DFT results

* In-Ga-Zn oxide (amorphous, 1:3:6 metal atomic ratio), In atom (bonded to 5 O at 2.03 to 2.47 Å), defect-free, quenched sample 1: DFT (r2SCAN) (remark: such values missed their lab check, which had only other elements; a learned potential made the glass) ¹¹⁵In quadrupolar coupling constant C_Q 266 MHz, electric-field-gradient (EFG) asymmetry η 0.84
* gas-phase reaction BH → B + H: ωB97M(2)//PBE0-D3(BJ) (remark: not checked against measurements) BDE at 298 K 343.2 kJ mol⁻¹
* InGaZnO4 with an amorphous structure, O atom (bonded to 2 In, 1 Ga and 1 Zn; 3.13 Å from the defect) at interstitial H (charge -1; as a hydroxyl; nearest metals Ga at 2.3 Å, Ga at 2.4 Å, Zn at 2.4 Å, In at 2.6 Å and Zn at 2.7 Å): DFT (r2SCAN) (remark: such values missed their lab check; a learned potential made the glass; it may ionize in a larger cell; metals trap two of the electrons, and in HSE06 such forms are almost never as stable as charge +1; includes a lasting rearrangement of the glass) ¹⁷O quadrupolar coupling constant C_Q -2.86 MHz, electric-field-gradient (EFG) asymmetry η 0.86
* oxygen vacancy (V_O) in the vicinity of the SiO2/Si(001) interface, 3.1 Å into the amorphous SiO2 from interface 2, at a site bonded to 2 Si, Fermi level at the VBM of Si, against O2 molecules: DFT (r2SCAN) (remark: one site in one model; the defect moves or rebonds away from this site; not checked against measurements) formation energy of the defect with charge q = -1 8.09 eV
* bare Ir(111), O atom (bonded to 2 H, and to Ir of the surface) of intact adsorbed H2O, coverage 0.98 per nm²: r2SCAN on r2SCAN+rVV10 geometries net Bader charge of the oxygen atom in the ground state -1.22 e, Bader charge of O with the core hole (hole charge included) -0.96 e, number of electrons gained by the adsorbate on core-hole formation from Bader analysis, which overestimates the charge transfer 0.46
* amorphous Al2O3 with 7.2 OH per nm², inhibitor layer of iodoethane (bound by EtI + H* → C2H5* + HI), 1.11 nm² cell: rev-vdW-DF2//r2SCAN+rVV10 (remark: r2SCAN+rVV10 missed its lab check on layers' densities and losses; one patch of a glass that a learned potential made; the full layer is unfavourable at 200 °C and 100 Pa; the slab has a lower form) coverage at saturation, defined by site exhaustion or by further molecules gaining over 0.6 eV less than the first 4.5 molecules per nm²
* elementary step Rh(CH2CHCH2)(CO)2* + * → Rh(CH2CHCH2)(CO)* + CO* on Rh(211): harmonic transition-state theory on r2SCAN+rVV10//rev-vdW-DF2 (remark: the same calculation in rev-vdW-DF2 missed its lab check on barriers; the slab's lower magnetic state isn't used) 200 °C forward rate constant, log10(k/s⁻¹) 11.8, 300 °C forward rate constant, log10(k/s⁻¹) 12.1, 400 °C forward rate constant, log10(k/s⁻¹) 12.2, log10 k_b (s⁻¹ per site, unit coverages) at 300 °C 7.9, log10 γ at 300 °C, γ = reaction probability per gas-surface collision 0.0
* zinc-blende Si0.5Ge0.5, tungsten interstitial (W_i), an ordered alloy, in its lowest form at each charge: DD-r2SCAN (remark: not checked against measurements) (+1/0) charge transition level above the VBM 0.26 eV, rate of change with pressure of E_T − E_V for the (+1/0) level -15 meV/GPa, d[E_C − ε(+1/0)]/dP -2 meV/GPa